DFT results

According to the study of a molecule's splitting in DFT (r2SCAN, on a path from the gas that only a learned potential relaxed), the (111) surface of Ni20Zn3B6 (space group Fm-3m) (remark: on the Ni6Zn side of (111)) has a r²SCAN barrier height Eb for dissociative chemisorption of gaseous H2S of 0.00 eV. At the r2SCAN level, a (001) slab of Er5Pd2Te (space group I4/mcm, No. 140) (remark: on (001), with the saddle 0.55 eV below the gas) shows a r²SCAN barrier height Eb for dissociative chemisorption of gaseous H2S of 0.00 eV. According to r2SCAN, a (0001) slab of TiWNi6 (space group P-6m2, No. 187) (remark: on the WNi3 side of (0001), with the saddle 0.72 eV below the gas) has a r²SCAN barrier height Eb for dissociative chemisorption of gaseous H2S of 0.00 eV. According to r2SCAN, a (111) slab of LiPd7 (space group Fm-3m, No. 225) (remark: on the LiPd3 side of (111), with the saddle 0.79 eV below the gas) has a r²SCAN barrier height Eb for dissociative chemisorption of gaseous H2S of 0.00 eV.